one-shot HSE06 on r2SCAN+rVV10 orbitals and geometries run on a free-standing (10-10) film of 6 cation layers cut from wurtzite (P63mc) ZnO, 2×1 cell, bare, doped with 1 In for Zn and 1 N for O per 34 Å² cell, dopants in the middle layers (remark: not checked against measurements; the k-mesh can miss a band edge) finished: ionisation energy (mean of both faces) = 6.73 eV, electron affinity (mean of both faces) = 4.66 eV, calculated band gap (counting any surface states) = 2.1 eV
HSE06 on r2SCAN+rVV10 geometries run on free-standing (011) slab of polar orthorhombic (Pca21) ZrO2 with 8 cation layers, polar c direction, ε∥ = -3% (biaxial), both faces bare (remark: this method missed its lab check; it may have no barrier to the lower form; only metastable; the k-mesh can miss a band edge) finished: ionisation energy (from the bulk band edge, polarization's positive face) = 7.08 eV, ionisation energy (from the bulk band edge, polarization's negative face) = 8.58 eV
one-shot HSE06 on r2SCAN+rVV10 orbitals and geometries run on freestanding (-201)-oriented film of θ-phase Al2O3 (C2/m, 6 cation layers thick), indexing cell 11.8 × 2.9 × 5.6 Å, surface cell 2×1, HF coverage per face: 2 per 41 Å² (remark: this method missed its lab check; sensitive to the arrangement of H; the k-mesh can miss a band edge) finished: ionisation energy (from the bulk band edge, mean of both faces) = 7.35 eV
r2SCAN+rVV10 run on free-standing (100) slab of polar orthorhombic (Pca21) Hf0.5Zr0.5O2 with 6 cation layers, polar along c, Hf and Zr alternating plane by plane, 1×2 supercell, clean, 2 Nd replacing Hf and 1 missing O per 51 Å² cell, dopants placed in the subsurface cation layer of the face that had the lower vacuum level prior to doping (remark: not checked against measurements; the doped film is only metastable; the k-mesh can miss a band edge; 4f levels left out) finished: ionisation energy (face with the higher vacuum level before doping) = 7.59 eV, ionisation energy (face with the lower vacuum level before doping) = 6.55 eV, electron affinity (face with the higher vacuum level before doping) = 4.22 eV, electron affinity (face with the lower vacuum level before doping) = 3.18 eV, calculated band gap (counting any surface states) = 3.4 eV
r2SCAN+rVV10 run on freestanding anatase-phase (I41/amd) TiO2 nanosheet with (101) faces and 6 cation layers, 2×1 surface cell, unpassivated surfaces, 1 Ba_Ti and 1 V_O per 39 Å² supercell, dopants in the first (outermost) cation layer (remark: not checked against measurements; the k-mesh can miss a band edge) finished: ionisation energy (face near the dopants) = 5.17 eV, ionisation energy (far face) = 7.67 eV, electron affinity (face near the dopants) = 2.55 eV, electron affinity (far face) = 5.06 eV, calculated band gap (counting any surface states) = 2.6 eV
one-shot HSE06 on r2SCAN+rVV10 orbitals and geometries run on free-standing (100) slab of polar orthorhombic (Pca21) ZrO2 with 6 cation layers, Ps ∥ c, clean 1×2 surface supercell, 1 Al_Zr and 1 F_O per 51 Å² cell, placed in cation layer 2 (remark: not checked against measurements; the k-mesh can miss a band edge) finished: ionisation energy (face near the dopants) = 8.69 eV, ionisation energy (far face) = 8.35 eV, electron affinity (face near the dopants) = 3.47 eV, electron affinity (far face) = 3.12 eV, calculated band gap (counting any surface states) = 5.2 eV
r2SCAN+rVV10 run on unsupported (100) nanosheet comprising 8 cationic layers of t-Hf0.5Zr0.5O2 (P42/nmc), indices in the a, b, c = 3.6, 3.6, 5.2 Å setting, Hf/Zr alternating plane by plane, after adsorption of 1 HF per side per 37 Å² cell (remark: the same calculation in HSE06 missed its lab check; it may have no barrier to the lower form; sensitive to the arrangement of H; only metastable; the k-mesh can miss a band edge) finished: ionisation energy (from the bulk band edge, mean of both faces) = 7.64 eV
r2SCAN+rVV10 run on a free-standing (100) film of 6 cation layers cut from polar orthorhombic (Pca21) HfO2, polar axis c, 1×2 cell, bare, doped with 2 Sm for Hf and 1 O vacancy per 51 Å² cell, dopants in the middle layers (remark: not checked against measurements; the doped film is only metastable; the k-mesh can miss a band edge; 4f levels left out) finished: ionisation energy (face with the higher vacuum level) = 7.67 eV, ionisation energy (face with the lower vacuum level) = 6.96 eV, electron affinity (face with the higher vacuum level) = 4.31 eV, electron affinity (face with the lower vacuum level) = 3.60 eV, calculated band gap (counting any surface states) = 3.4 eV